Simulation summary

fcc Cu Σ5 (001) twist grain boundary containing Ti, solute swapped for a Cu atom 2.8 Å from the plane of the boundary, one per 0.64 nm² of boundary area by DFT (r2SCAN) (remark: this method missed its lab check) -> segregation energy relative to a substitutional site in bulk Cu (negative = favorable segregation) -0.10 eV